{"compound": "Sm₂O₂(CN₂)", "space_group": "P3̄m1", "system": "S substitutional on N (S_N)", "method": "r²SCAN with HSE06 band edges", "remark": "further charges may be stable", "0–0 transition energy for hole capture starting from charge state 0 [eV]": 2.92, "lattice reorganization energy λ (h⁺ capture, initial q = 0) [eV]": 1.87, "mean phonon energy of the q → q + 1 hole-capture transition with q = 0 [meV]": 68, "HR factor S, lower limit (h⁺ capture, charge state 0)": 27.4, "classical activation barrier to radiationless hole capture at a centre of charge 0 [eV]": 0.15, "peak photon energy emitted if hole capture by the 0 charge state is radiative [eV]": 1.05}
{"compound": "monoclinic Sr₂SiO₄", "system": "La substitutional on Sr (La_Sr), 4e Wyckoff site, (x, y, z) = (0.31, 0.16, 0.08)", "method": "r²SCAN with HSE06 band edges", "remark": "further charges may be stable", "number of unpaired spins in charge state +1": 0.00, "number of unpaired spins in charge state 0": 1}
{"compound": "Sb2Te3", "space_group": "P-3m1", "method": "r²SCAN+rVV10", "energy of exfoliation [meV Å⁻²]": 18.9, "E_exf per atom [meV/atom]": 60, "exfoliation energy E_exf referenced to a more stable stacking sequence [meV Å⁻²]": 20.5}
{"compound": "Sr₂SeS", "space_group": "P4/mmm", "system": "(100)-oriented surface, terminated by a half-occupied layer of SrSe over SrS", "method": "r²SCAN+rVV10", "out-of-plane displacement of outer selenium atoms (positive away from the slab centre) [Å]": 0.04, "out-of-plane displacement of outer strontium atoms (positive away from the slab centre) [Å]": -0.29}
{"compound": "Ba₁₂Cl₅F₁₉", "space_group": "P6̄2m", "system": "(101̄0)-oriented surface, terminated by F over Ba", "method": "DFT (r2SCAN)", "out-of-plane displacement of outer fluorine atoms (positive away from the slab centre) [Å]": -0.04}
{"compound": "t-ZrO₂", "system": "Sr substitutional on Zr (Sr_Zr)", "method": "hybrid DFT (HSE06)", "remark": "further charges may be stable", "(0/−2) thermodynamic transition level above the valence band edge [eV]": 1.24, "(0/−2) thermodynamic transition level below the conduction band edge [eV]": 4.48}
{"compound": "Ta₃Al₂C", "space_group": "P4₁32", "system": "(111)-oriented surface, terminated by Ta (out of Ta₃C) over Al and, on the other side, terminated by Ta₂C (out of Ta₃C) over Al", "method": "DFT (r2SCAN)", "average surface energy [J/m^2]": 2.71, "average isotropic surface stress (positive = tensile) [N/m]": 2.0}
{"compound": "CaCoP", "space_group": "P4/nmm", "method": "r²SCAN+rVV10", "minimum cobalt–phosphorus bond distance d_min [Å]": 2.21, "minimum calcium–phosphorus bond distance d_min [Å]": 2.93}
{"compound": "Na₃NdSc₂Te₆", "space_group": "C2/m", "system": "Mg substitutional on Nd (Mg_Nd), Δμ at the growth limit of lowest defect ΔHf", "method": "r²SCAN+rVV10 with HSE06 band edges", "E_form (EF at midgap) [eV]": -0.16}
{"compound": "Cu₃Nb₂O₈", "space_group": "P1̄", "method": "DFT (r2SCAN)", "energy above the convex hull [meV/atom]": 28, "cohesive energy [eV atom⁻¹]": 5.52, "ρ [g/cm3]": 5.59}
{"compound": "Ba₅Ir₂O₁₀", "space_group": "C222₁", "system": "(110)-oriented surface, terminated by a half-occupied layer of Ba₄O₂ over O", "method": "DFT (r2SCAN)", "surface energy γ [J/m^2]": 0.71}
{"compound": "CuAu-I GaAlAs₂", "system": "(001)-oriented surface, terminated by a half-occupied layer of Ga over As", "method": "DFT (r2SCAN)", "unoccupied surface-state position below the conduction band edge [eV]": 0.42, "tensile surface stress τ averaged over in-plane directions [N/m]": 0.0}
{"compound": "HfCuGe", "space_group": "Pnma", "system": "(210)-oriented surface, terminated by Ge over Hf", "method": "DFT (r2SCAN)", "out-of-plane displacement of outer germanium atoms (positive away from the slab centre) [Å]": 0.04}
{"compound": "CaMgP₂O₇", "space_group": "P1̄", "system": "O vacancy (V_O), Wyck. 2i, x/a = 0.37, y/b = 0.1, z/c = 0.66", "method": "DD-RSH-CAM", "remark": "further charges may be stable", "(+2/0) thermodynamic transition level above the valence band edge [eV]": 4.76, "(+2/0) thermodynamic transition level below the conduction band edge [eV]": 4.97}
{"compound": "ZnS", "system": "Mg diffusing interstitially, zinc-blende, +2 charge state", "method": "RPA+ on r²SCAN's orbitals", "remark": "this method missed its lab check", "migration energy for three-dimensional diffusion [eV]": 0.96}
{"compound": "Ag₂PbO₂", "space_group": "C2/c", "system": "(111̄)-oriented surface, terminated by a half-occupied layer of Ag over PbO", "method": "DFT (r2SCAN)", "tensile surface stress τ averaged over in-plane directions [N/m]": 0.1}